Computed values

α-Sr2VO4, (001) surface, film 12.6 angstroms in thickness | r²SCAN | mean NN distance 2.115 Å | separation of the film's two opposite outermost atomic planes 10.32 Å | shortest interatomic distance 1.900 Å
trigonal ordered Hf0.6Zr0.4Se2 [P-3m1], Sb_Se (site 1 of 5), 1 in every 30 substituted | PET-OMat-S+D3(BJ) (machine-learned potential) | ΔE_sub 2.5 eV